Calculated properties

formula & symmetry & theory & result & experimental value \\
\hline
BaSrMgAs2 & #36 & r2SCAN and r2SCAN+rVV10 & na 2.791; refractive index for light polarized along the b axis 2.773; refractive index for polarisation parallel to the c-axis 2.789 & - \\
In2Te3 (indium sesquitelluride) & #109 & r2SCAN and r2SCAN+rVV10 & ordinary refractive index 2.603; refractive index for polarisation parallel to the c-axis 2.493 & - \\
Li2SnSe3 & #9 & r2SCAN and r2SCAN+rVV10 & index of refraction (polarization at polar angle 66° from z, azimuth 0° from x) 2.226; refractive index for light polarized along the b axis 2.279; index of refraction (polarization at polar angle 24° from z, azimuth 180° from x) 2.337 & - \\
MoO3 & R3c & r²SCAN & ordinary refractive index 2.362; refractive index for polarisation parallel to the c-axis 2.127 & MoO3 (Pnma): refractive index = 2.3 \\
La2Ti2O7 & P21 & r²SCAN & index of refraction (polarization at polar angle 1° from z, azimuth 180° from x) 2.206; refractive index for light polarized along the b axis 2.296; na 2.316 & - \\
CuZn2AlS4 & I-42m & r²SCAN & ordinary refractive index 2.396; refractive index for polarisation parallel to the c-axis 2.386 & - \\
AgInTeS & #24 & r²SCAN & na 2.855; refractive index for light polarized along the b axis 2.865; refractive index for polarisation parallel to the c-axis 2.848 & - \\
BiZn2SbO6 & #146 & r²SCAN & ordinary refractive index 2.135; refractive index for polarisation parallel to the c-axis 2.160 & - \\
Ca2NbO3N & #36 & r²SCAN & na 1.981; refractive index for light polarized along the b axis 2.156; refractive index for polarisation parallel to the c-axis 2.191 & - \\
Zn4O3S & I-42m & r²SCAN & ordinary refractive index 2.203; refractive index for polarisation parallel to the c-axis 2.236 & - \\
CH3NH3AsO2·H2O & #4 & r2SCAN and r2SCAN+rVV10 & index of refraction (polarization at polar angle 63° from z, azimuth 0° from x) 1.555; index of refraction (polarization at polar angle 27° from z, azimuth 180° from x) 1.602; refractive index for light polarized along the b axis 1.662 & - \\
CaGa2As2O7 & #155 & r²SCAN & ordinary refractive index 1.821; refractive index for polarisation parallel to the c-axis 1.706 & - \\